Simulation summary

crystal; symmetry; system; functional; remark; result
Y2Sc3N5; R-3m, no. 166; neutral point defect v_N (site 2 of 3), 30-atom host supercell, chemical potentials taken from the elemental phases; revPBE; doubtful: it includes the strain energy of another functional's geometry; E_f 3.41 eV
CSi7; R3; Al substituting for Si (site 2 of 3), 1 in 28; RPBE; -; DOS within ~0.4 eV of E_F 0.157 states/eV per atom
GaAlAs2; P3m1; Hg substituting for Ga (site 3 of 3), 1 in 9; MACE-MPA-0+D3(BJ) (machine-learned potential); -; substitution energy E_sub 1.50 eV
HfSSe; P-3m1, no. 164; neutral point defect v_S, 24-atom host supercell, chemical potentials taken from the elemental phases; r2SCAN+D3(BJ); doubtful; E_f 4.75 eV
WMoAl10; P312; Zn substituting for Al (site 1 of 5), 10% Zn; PBE; doubtful; DOS within ~0.4 eV of E_F 0.325 states/eV per atom
IrPd2NiGe2; P-4m2, no. 115; -; PET-OMat-S (machine-learned potential); -; bulk modulus K 161 GPa
ZrSnS3Se; P3m1, no. 156; neutral point defect v_Se, 24-atom host supercell, chemical potentials taken from the elemental phases; rev-vdW-DF2; -; E_f 3.29 eV
Sn2Ge3SeTe4; Cm; (010) surface, 4.2 Å film; r2SCAN; doubtful: it includes the strain energy of another functional's geometry; surface formation energy 0.16 J m-2
B2Te5; I4/m, no. 87; neutral point defect Cu_i, 28-atom host supercell; RPBE; -; "computed widest band gap in the vicinity of the Fermi level 0.349 eV; computed energy separation between the highest filled and lowest empty states 0.000 eV"
(110)-oriented AgCuAl2 surface; P4mm, no. 99; 6.0 Å thick film; PBEsol; -; work function Φ 4.45 eV
(010)-oriented Ga3PAsSb surface; Cm, no. 8; 4.1 Å thick film; r2SCAN+D3(BJ); -; computed smallest direct gap 1.876 eV
InGa3Al2N6; P3m1, no. 156; neutral point defect In_N (site 1 of 6), 36-atom host supercell; PBEsol; -; "mean outward relaxation of the nearest neighbours around the defect 0.442 angstrom; displacement d_max of the most displaced host atom 0.824 angstrom"